Computed values

We ran DFT-r2SCAN on an O atom (neighbours Ga at 1.84 Å (which has 4 O), In at 2.17 Å (5 O), In at 2.27 Å (4 O); 3.09 Å from the defect) at an O vacancy (charge +1; the missing O was bonded to 3 In and 1 Ga; nearest metals In at 2.0 Å, In at 2.3 Å, In at 2.5 Å, Ga at 2.7 Å and Zn at 3.5 Å) in amorphous InGaZnO4 of low density (4.75 g/cm³) (remark: a learned potential made the glass; this form is never the stable one in HSE06) and found that its s-channel spin population in the atom's projector augmented-wave sphere is 0.010 electrons and its spin-up minus spin-down p occupancy of the atom's PAW sphere is 0.055 electrons.